Calculated properties

When polar orthorhombic (Pca21) Hf0.5Zr0.5O2 with Be on 3.12% of the cation sites and compensating vacancies on 1.56% of the O sites ((111) film at 0% biaxial strain, one quasi-random Zr16Hf15BeO63 cell, uniform polarization reversal through the tetragonal structure) is calculated with HSE06 on r2SCAN+rVV10 geometries (remark: the tetragonal structure is distorted), the theoretical electronic band gap (at the transition state) is 5.45 eV. We ran HSE06 on r2SCAN+rVV10 geometries on layered hexagonal (held flat) GaN with Be on 25% of the cation sites and Si on 25% of the cation sites (stress-free, one quasi-random Ga24Be12Si12N48 cell) (remark: this method missed its lab check) and found that its theoretical electronic band gap (counting any defect levels) is 2.64 eV.